compound, symmetry, theory, result
C19H18O, "Cc, monoclinic", r²SCAN+rVV10, energy above the ground-state hull 197 meV per atom; energy of cohesion 5.06 eV per atom; mass per unit volume 1.26 g/cm3
Ba6ZnRu2O12, C2/m, r2SCAN meta-GGA, average electron effective mass 13.00 m₀
Ca2NiSn2, "C2/m, monoclinic", r2SCAN meta-GGA, bulk modulus B 56 GPa
KAm2F8, C2/m, r2SCAN meta-GGA, 3p-projected electron count per K site in the occupied bands 6.0; mean energy of the filled potassium 3p states measured from the Fermi level -11.78 eV; 6d-projected electron count per Am site in the occupied bands 1.0; mean energy of the filled americium 6d states measured from the Fermi level -4.96 eV; 5f-projected electron count per Am site in the occupied bands 5.8; mean energy of the filled americium 5f states measured from the Fermi level -1.16 eV
Sc6AuC4, "Cmcm, orthorhombic", r2SCAN meta-GGA, mean imaginary dielectric constant ε₂ due to interband transitions at wavelengths of 800 to 2500 nm 19
Hf2Cr4Ge3C3, C2/c, r2SCAN meta-GGA, electronic density of states N(E_F) with SO coupling 0.46 per eV per atom
TlRe6Se8Cl3, "P-1, triclinic", r2SCAN meta-GGA, DOS-weighted average of E − E_VBM over occupied Se 4p states -2.89 eV; 3p-projected electron count per Cl site in the occupied bands 5.4; DOS-weighted average of E − E_VBM over occupied Cl 3p states -2.77 eV
ScFePd6, "Fm-3m, cubic", r²SCAN + spin-orbit coupling, orbital moment of Sc for a-axis magnetisation -0.002 μ_B; orbital moment of Fe for a-axis magnetisation 0.049 μ_B; orbital moment of Pd for a-axis magnetisation 0.017 μ_B
TmPtSn, "P-62m, hexagonal", r2SCAN meta-GGA, ε_2^inter(3 eV) 17; ε_2^inter(5 eV) 8.4
LaRh2Si2, "P4/nmm, tetragonal", r2SCAN meta-GGA, DOS at the Fermi level 0.60 per eV per atom
Rh4ZnSi2, "P4/mmm, tetragonal", r2SCAN meta-GGA, "resistivity × MFP, worst axis 11.5 ×10⁻¹⁶ Ω m²"
MnW(PO4)2, "P2_1/m, monoclinic", r²SCAN+U, B/G 1.61; speed of sound (longitudinal) 4.45 km s⁻¹; v_t 2.59 km s⁻¹; mean sound speed 2.88 km s⁻¹; Debye temperature T_D 372 K; minimum lattice thermal conductivity κ_min 1.0 W/(m·K)